Simulation summary

| Formula | Symmetry | Functional | Result |
|---|---|---|---|
| AgTcO₂F₄ | P-42₁m | r2SCAN meta-GGA | magnetic moment 0.00 μB per atom |
| KNaLi12S7 | P-6 | r²SCAN+rVV10 | formation energy -1.46 eV per atom |